First-principles data

CsLi2As (space group Pmmn) | HSE | computed bandgap energy 1.4 eV
Ti2MnNiIr2Ga2 (space group P-4m2, no. 115) | r²SCAN | interband ε2 at 3 eV 21 | interband ε2 at 5 eV 13
Y3Ir2Pd (space group Cmmm) | r²SCAN | number of electrons in occupied 4d states per Y atom 2.1 | Y 4d-band center vs. EF (occupied states) -2.80 eV | number of electrons in occupied 5d states per Ir atom 8.1 | Ir 5d-band center vs. EF (occupied states) -2.56 eV | number of electrons in occupied 4d states per Pd atom 9.3 | Pd 4d-band center vs. EF (occupied states) -3.41 eV
Cd3AsBrCl2 (space group Pm) | r2SCAN+rVV10 shifted to the HSE06 gap | refractive index extrapolated to infinite wavelength 2.18 | high-frequency dielectric constant 4.76 | RI at 589 nm 2.38 | zero-frequency electronic birefringence Δn(0) 0.163 | birefringence at 589 nm 0.225 | lowest photon energy with direct absorption coefficient α_dir ≥ 1 μm⁻¹ 1.81 eV
Au5Zn (space group Cmmm, no. 65) | r²SCAN | real part of the dielectric function at 633 nm -14 | absorptive part ε2 of the complex permittivity for 633 nm light 5.7
KCaPu2Br8 (space group P2/m) | r2SCAN+U | degree of spin polarization of the current 100 %
AgCuF4 (space group P2_1/c, no. 14) | r2SCAN+U | net spin moment 0.0 μB per atom
K2Gd2Sb2Se9 (space group C2/m, no. 12) | r2SCAN+rVV10 | hull distance 0.0 meV per atom | cohesive energy (E_coh) 3.89 eV per atom | crystal density 5.36 g/cm^3 | E_form (SOC) -1.196 eV per atom
Cs2NaBrF6 (space group I4/mmm) | r2SCAN + spin-orbit coupling | valence-band spin-splitting energy 0.00 meV | linear-in-k valence-band spin-splitting parameter 0.00 eV Å | spin splitting of the conduction band 0.00 meV | spin-splitting parameter α of the conduction band 0.00 eV Å
K2TlMnBr6 (space group P-1, no. 2) | r2SCAN+U+rVV10 | splitting between the top valence band and the next same-spin band 0.03 eV
Na2CaUCl8 (space group P2/m, no. 10) | r2SCAN+U | avg. Bader vol. (Na) 9.6 Å^3 | avg. Bader vol. (Ca) 13.7 Å^3 | avg. Bader vol. (U) 19.1 Å^3 | avg. Bader vol. (Cl) 35.8 Å^3
V2O3F3 (space group Cm, no. 8) | HSE | maximum absolute site-projected moment within V spheres 0.72 μB
Sr2Ni3PtSn4 (space group P-4m2) | r²SCAN | formation energy -0.5 eV per atom
Be2NpI8 (space group C2/m, no. 12) | r2SCAN+rVV10 | mean Bader charge on beryllium atoms 1.61 e | mean Bader charge on neptunium atoms 1.89 e | mean Bader charge on iodine atoms -0.64 e
BaRhGa6 (space group P4/mmm) | r²SCAN | Ba-5d N(EF) per eV per Ba atom 0.43 | Rh-4d N(EF) per eV per Rh atom 0.41 | Ga-4s N(EF) per eV per Ga atom 0.030 | Ga-4p N(EF) per eV per Ga atom 0.31
garnet-type Ca3Zn3Te2O12 | r2SCAN shifted to the HSE06 gap | refractive index extrapolated to infinite wavelength 1.85 | high-frequency dielectric constant 3.43 | RI at 589 nm 1.88 | Abbe number 38 | lowest photon energy with direct absorption coefficient α_dir ≥ 1 μm⁻¹ 4.48 eV | computed absorption onset energy minus bandgap 0.24 eV
Na3ZrV2S6 (space group C2/m, no. 12) | r2SCAN + spin-orbit coupling | magnetocrystalline anisotropy K 0.096 MJ/m³ | magnetic anisotropy ΔE 0.068 meV per magnetic atom
MgZn4Al (space group F-43m, no. 216) | r²SCAN | unscreened Drude plasma energy 7.97 eV | energy of the lowest plasmon mode 12.72 eV | localized surface plasmon resonance quality factor −ε1/ε2 at 633 nm 2.1 | fraction of incident sunlight absorbed by an opaque specimen 13 % | visible light transmission (VLT) through a 10 nm film 13 % | mean interband ε″ (800–2500 nm) 106
CaIrZnAl (space group Amm2, no. 38) | r²SCAN | reflectance at 450 nm 53 % | reflectance at 550 nm 57 % | reflectance at 633 nm 57 % | reflectance at 650 nm 58 %
LaAu3F12 (space group R-3c, no. 167) | r²SCAN | compression modulus 33 GPa
Cs2Cu3PdF12 (space group R-3m) | r²SCAN | net spin moment 0.1 μB per atom
Cu2MgTiS4 (space group I-42m, no. 121) | r²SCAN | number of electrons in occupied 3d states per Cu atom 9.7 | occupied Cu 3d band center relative to the valence band maximum -1.71 eV | number of electrons in occupied 3d states per Ti atom 2.6 | occupied Ti 3d band center relative to the valence band maximum -2.76 eV | number of electrons in occupied 3p states per S atom 5.0 | occupied S 3p band center relative to the valence band maximum -3.56 eV
La8Sb4AsSe3 (space group R-3m), 121Sb Mössbauer spectrum | r2SCAN+rVV10 | mean isomer shift δ with respect to InSb 1.15 mm/s
ZrFeP (space group P4/nmm, no. 129) | r²SCAN | compression modulus 167 GPa